First-principles data

Si(111), with one H on each top Si atom, then modified (added HF: 2.6 per nm²), recoil ejection of Si2HF3 from the surface, kick along the outward normal to the group Si2HF3 as a whole, which has 2 Si-Si bonds to the surface and whose Si lies 2.96 Å below the highest atom, 1.15 nm² cell at 0 K, one trajectory after a recoil of 15.97 eV / r2SCAN molecular dynamics / kinetic energy of Si₂HF₃ along the surface normal at t = 80.8 fs: 7.69 eV